When the reaction O-AlMe2* + H2 → O-AlHMe* + CH4 (co-reactant's ligand exchange; following O-H* + AlMe3 → O-AlMe2* + CH4; the grafted Al is bonded to one O and one OH of the surface) on α-cristobalite SiO2(101) at a hydroxyl coverage of 4.9 nm⁻² (one OH per silanol Si) (1.63 nm² cell) is calculated with rev-vdW-DF2//r2SCAN+rVV10 (remark: r2SCAN+rVV10 missed its lab check on barriers), the E_act (adsorbed reactants → TS) is 1.69 eV, the ΔE‡ relative to separated reactants is 1.61 eV and the reverse activation energy relative to the adsorbed products is 1.31 eV.